Computed values

MS1 run on SrPdSn2Si (space group I4mm) finished: calculated bandgap = 0.0 eV